Task: estimate the DFT-PBE result for Co3Ru6Ga7 in P4/mmm, No. 123.
Answer: total magnetic moment per atom 0.0 μB per atom

Task: estimate the DFT (r2SCAN) result for LaMn3Co9B6 in R3m, No. 160.
Answer: total magnetic moment per atom 0.3 μB per atom

Q: What does DFT (r2SCAN) give for KPtTaTe3 in Cmcm, No. 63?
A: The V/N is 28 A^3/atom.

Task: estimate the r2SCAN+U+rVV10 result for Mn3TeCl4 in R-3m.
Answer: V/N 24 A^3/atom

Q: What does HSEsol give for RbTl4Br2Cl3 in Immm, No. 71?
A: The V/N is 34 A^3/atom.

Q: What does DFT (r2SCAN) give for Ti2Fe4Zn in P6/mmm, No. 191?
A: The maximum on-site magnetic moment is 2.74 μ_B, the magnetisation μ_0M is 0.78 T and the absolute DOS spin polarization at E_F is 32 %.

Task: estimate the r2SCAN+U result for Pr2Mo2O7 in I41/a, No. 88.
Answer: D_calc 6.57 g/cm3 and energy above the lowest-energy combination of other phases -13 meV/atom

Task: estimate the DFT-PBE result for sodium tetrathiotantalate in I-43m, No. 217.
Answer: formation energy -1.1 eV atom⁻¹

Task: estimate the DFT-PBE result for Rb2MnCl6 in P-3m1.
Answer: D_calc 2.67 g/cm3, energy above the lowest-energy combination of other phases 33 meV/atom and E_coh 3.01 eV atom⁻¹

Task: estimate the DFT (r2SCAN) result for Li6MgSiH4 in I4/mmm, No. 139.
Answer: total magnetic moment per atom 0.0 μB per atom

Q: What does hybrid DFT (HSE06) give for NaLiFe2Cl6 in Pmn21, No. 31?
A: The calculated electronic band gap is 3.8 eV.

Q: What does DFT (r2SCAN) give for PtSnF6 in R-3?
A: The D_calc is 6.19 g/cm3, the energy above the lowest-energy combination of other phases is 80 meV/atom and the E_coh is 3.79 eV atom⁻¹.

Task: estimate the DD-r2SCANH with spin-orbit coupling result for strontium calcium orthosilicate in P21/c, No. 14.
Answer: calculated electronic band gap 8.2 eV

Q: What does DFT (r2SCAN) give for Ca3La2Fe3O12 in P-1, No. 2?
A: The maximum on-site magnetic moment is 3.04 μ_B, the magnetisation μ_0M is 0.00 T and the energetic preference for ferromagnetism over the lowest-lying alternative ordering is -21 meV per magnetic atom.

Task: estimate the DFT (r2SCAN) result for CsAuI2Cl in I4/mmm.
Answer: r2SCAN high-frequency relative permittivity 9.30

Task: estimate the hybrid DFT (HSE06) result for Mg2SBr2 in R-3m, No. 166.
Answer: calculated electronic band gap 5.0 eV